Computed values

Task: estimate the RPBE//r2SCAN+rVV10 result for a rearranged form of bare β-Ga2O3(010), after adsorbing 10.2 HCl per nm² (1.37 nm² cell) (remark: a rebuilt layer, which a real surface needn't reach).
Answer: vacuum level shift relative to the unmodified surface, referenced to the electrostatic potential deep in the slab 0.36 eV

Task: estimate the r2SCAN+rVV10 result for the reaction O-Mn(EtCp)* + H2O + H2O → O-Mn(OH)* + EtCpH + H2O (co-reactant's ligand exchange; following O-H* + Mn(EtCp)2 → O-Mn(EtCp)* + EtCpH; the grafted Mn is bonded to one O and one OH of the surface) on SiO2(101) surface (α-cristobalite) bearing 4.9 OH/nm² as single silanols (1.63 nm² supercell).
Answer: interatomic distance of the newly created Mn-O bond in the reaction product 1.88 Å

Task: estimate the r²SCAN result for polar orthorhombic (Pca21) Hf0.5Zr0.5O2 with Ba on 3.12% of the cation sites and compensating vacancies on 1.56% of the O sites (film constrained in plane to the (001) net of the polar phase, biaxially strained by -3%, own lowest-energy orientation, alloy modeled by one Zr16Hf15BaO63 SQS) (remark: not checked against measurements).
Answer: ΔE vs. polar Pca21 film -58.9 meV per formula unit

Task: estimate the optB88-vdW//rev-vdW-DF2 result for SiH3SiH2 adsorbed at 5.7 Cl nm⁻² precoverage on the Ni-terminated δ-Ni2Si(100) surface (axes b<a<c) (supercell area of 1.05 nm²) (remark: the same calculation in rev-vdW-DF2 missed its lab check on clean surfaces; the layer rearranges into a higher form than its reference, and a lower one may exist; an adsorbate has partly split; a bond is so stretched that an adsorbate may be little more than its pieces).
Answer: change in E_ads with respect to the pristine surface (positive = less strongly bound) 1.05 eV

Q: What does r2SCAN on HSE06 geometries give for a manganese substitutional on gallium neighboring a phosphorus substitutional on nitrogen (Mn_{Ga}–P_{N}) in alpha-GaN (charge +1, spin 3/2, about Cs symmetry, nucleus: N with 1 Mn at 1.89 Å and 3 Ga at 1.98 to 1.99 Å, 1.89 Å from the atom with the most spin) (remark: in a test radical the isotropic part was over 25% off the all-electron value)?
A: The isotropic ¹⁴N hfcc is -2.18 MHz and the ¹⁴N anisotropic hyperfine constant b (A∥ = a + 2b) is -1.97 MHz.

Task: estimate the r2SCAN ΔSCF on r2SCAN+rVV10 geometries result for a C atom (bonded to O and Co, and to O of the surface) of intact adsorbed dicobalt hexacarbonyl tert-butylacetylene on pristine monoclinic ZrO2(-111) (areal coverage of 0.75 per square nanometer) (remark: its lab check passed, but had no case like this; at best metastable, as a reacted form is lower; less sure, as electrons probably drifted into a level that the hole pulls down).
Answer: C 1s binding energy (referenced to the vacuum level of the adsorbate-free surface, calibrated to one measured line) 292.05 eV

Task: estimate the r2SCAN on HSE06 geometries result for a silicon substitutional on aluminum neighboring a zirconium substitutional on aluminum (Si_{Al}–Zr_{Al}) in wurtzite AlN (P63mc) (charge +1, spin 1/2, about C1 symmetry, nucleus: N with 3 Al at 1.86 to 1.88 Å and 1 Zr at 2.20 Å, 2.2 Å from the atom with the most spin) (remark: in a test radical the isotropic part was over 25% off the all-electron value).
Answer: isotropic ¹⁴N hfcc -0.08 MHz and ¹⁴N anisotropic hyperfine constant b (A∥ = a + 2b) 1.48 MHz

Q: What does ωB97M-V//r2SCAN+rVV10 give for the reaction Ga(OH)* + F* + H2O(g) → Ga(OH)2* + HF(g) at a top Ga atom (originally bonded to 5 F) on 5-coordinated surface site of GaF3 (01-12) (2.01 nm² supercell) (remark: not checked against measurements)?
A: The energy change on ligand uptake is -0.05 eV.

Task: estimate the RPBE result for the titanium silicide TiSi2 (Cmcm) (C49 structure with a < c < b, stretched along [010] under uniaxial stress).
Answer: true tensile stress at 15% strain 16.0 GPa, true tensile stress at 17.5% strain 17.6 GPa, true tensile stress at 20% strain 19.0 GPa, true tensile stress at 22.5% strain 20.0 GPa, true tensile stress at 23.6% strain 20.0 GPa and true tensile stress at 25% strain 19.9 GPa

Q: What does r²SCAN give for a Zn atom (bonded to 4 O; 3.33 Å from the defect) at an O vacancy with one H 2.0 Å away (charge -1; as H on metal; the missing O was bonded to 3 In and 1 Zn; the metals nearest to the vacant site are Zn at 1.5 Å, In at 2.0 Å, In at 2.3 Å, In at 2.8 Å and In at 3.0 Å) in indium zinc oxide (amorphous, 1 In per 1 Zn) (remark: such values missed their lab check; a learned potential made the glass; it may ionize in a larger cell; metals trap two of the electrons, and in HSE06 such forms are almost never as stable as charge +1)?
A: The nuclear quadrupole coupling constant C_Q of ⁶⁷Zn is -16.9 MHz and the quadrupolar asymmetry parameter ηQ is 0.87.

Task: estimate the harmonic transition-state theory on rev-vdW-DF2 result for the reaction SiH4* → SiH3* + H* on Si-terminated NbSi2(10-12) precovered with 5.2 I per nm² (1.53 nm² cell) (remark: this method missed its lab check on clean surfaces' barriers; the layer rearranges into a higher form than its reference, and a lower one may exist; the surface itself rearranges).
Answer: base-10 logarithm of the forward reaction rate constant in s⁻¹ at 200 °C 11.2, base-10 logarithm of the forward reaction rate constant in s⁻¹ at 300 °C 11.6 and base-10 logarithm of the forward reaction rate constant in s⁻¹ at 400 °C 11.8

Task: estimate the r2SCAN on r2SCAN+rVV10 geometries result for the reaction Zn-O + NH3 → Zn-NH2 + H-O of one molecule with one Zn-O bond in a-ZnSnO3 (at one 1.96 Å bond picked for a low product, with the attacked Zn bonded to 4 O, and the leaving O to 3 Zn and 1 Sn at angles of 98°, 109° and 148° to the bond) (remark: the same calculation in r2SCAN+rVV10 missed its lab check on reaction energies; a learned potential made the glass; other bonds change too; the search is unsure in glasses with a metal; the attacked bond doesn't fully break; includes a lasting rearrangement of the glass).
Answer: energy of reaction from the separated gas molecule and glass, negative when energetically favored 0.54 eV

Q: What does transition-state theory on rev-vdW-DF2//r2SCAN+rVV10 give for the ligand transfer F* + SiH4 → H* + SiH3F, which hands H to a top Zn atom (originally bonded to 4 F and 1 O) on fluorinated (10-10) facet of wurtzite-phase ZnO carrying 11.9 F per square nanometre (1.34 nm² supercell) (remark: r2SCAN+rVV10 missed its lab check on barriers; the surface is metastable, as it has a lower form)?
A: The base-10 logarithm of the forward rate per unoccupied site in s⁻¹, from the gas at 1 Torr, 150 °C is -3.5, the base-10 logarithm of the forward rate per unoccupied site in s⁻¹, from the gas at 1 Torr, 250 °C is -2.3, the base-10 logarithm of the forward rate per unoccupied site in s⁻¹, from the gas at 1 Torr, 350 °C is -1.5, the log10 of the rate constant (s⁻¹) from the adsorbed state at 150 °C is 3.9, the log10 of the rate constant (s⁻¹) from the adsorbed state at 250 °C is 5.4 and the log10 of the rate constant (s⁻¹) from the adsorbed state at 350 °C is 6.4.

Q: What does rev-vdW-DF2 give for the reaction IrO(EtCp)* → Ir(EtCp)* + O* on Ir(100)?
A: The Ir-O bond length in the transition state (breaking bond) is 2.25 Å, the magnitude of the imaginary vibrational wavenumber at the saddle point, slab kept rigid is 197 1/cm, the q_ads(TS), net Bader charge is -0.81 e and the zero-point energy correction to the forward activation energy is -0.05 eV.

Q: What does G0W0@ωB97X-D3(BJ)//ωB97X-D3(BJ) give for gaseous TiCl(NH3) (name: amminechlorotitanium) (remark: not checked against measurements; a ground state's spin is unsure)?
A: The binding energy of occupied level 1, counted from the highest, with levels of like energy grouped is 5.9 eV, the binding energy of occupied level 2, counted from the highest, with levels of like energy grouped is 6.2 eV, the binding energy of occupied level 3, counted from the highest, with levels of like energy grouped is 10.0 eV, the binding energy of occupied level 4, counted from the highest, with levels of like energy grouped is 10.6 eV, the binding energy of occupied level 5, counted from the highest, with levels of like energy grouped is 14.1 eV and the binding energy of occupied level 6, counted from the highest, with levels of like energy grouped is 18.8 eV.

Task: estimate the PBEsol result for substitutional Ti on Ru sites at the RuAl(110)/TaN(0001) interface (WC-type TaN, Ta-terminated) (areal solute density 1/1.51 nm⁻², commensurate 6:10 surface cells, θ = 24.7°, ε(TaN) = 1.6%, -0.5%) (remark: not checked against measurements; an idealized interface, with no sites tried inside the TaN).
Answer: energy of the solute at its most stable segregation site minus that on a substitutional site in bulk RuAl -0.01 eV